First-principles data

Crystal  Space group  Case  Theory  Result
U4ReOsAl6  P-3m1, trigonal  +1.5% uniaxial strain along [0001]  PBEsol+SOC  D(E) averaged from about 0.4 eV below to about 0.4 eV above EF 1.739 states/eV per atom; largest atomic spin magnetic moment 1.609 μ_B; largest single-atom μ_orb (magnitude) 1.066 μ_B
LaMnSbO6  P312, trigonal  at 6 GPa  PBEsol+U  total magnetic moment per atom 0.33 μ_B/atom